Q: What does ensemble Monte Carlo (on r²SCAN's valleys corrected by HSE06, with an input set by hand) give for AlInP2 (#115) (bands: hse06, direction: fastest, kelvin: 600, field: 100, length: 50, screening: 0.0141) (remark: with an input chosen by hand)?
A: The Monte Carlo electron mobility along the field at 600 K is 170 cm²/Vs.

Task: estimate the ensemble Monte Carlo (on r²SCAN's valleys corrected by HSE06, with an input set by hand) result for chalcopyrite As2BeGe (bands: hse06, direction: fastest, kelvin: 600, field: 100, length: 50, height: 1.0, alpha: 1.01, screening: 0.0096) (remark: with an input chosen by hand).
Answer: Monte Carlo electron mobility along the field at 600 K 190 cm²/Vs